α-cristobalite SiO2(101) slab with single (Q3) silanols at a coverage of 4.9 nm⁻², P atom (in a molecule with no bond to the surface; bonded to 4 O) of intact adsorbed PO(OMe)3, coverage 0.61 per nm² by HSE06 ΔSCF on r²SCAN+rVV10 geometries (remark: its lab check passed, but had no case like this) -> P 2p3/2 binding energy (referenced to the vacuum level of the adsorbate-free surface, calibrated to one measured line) 140.30 eV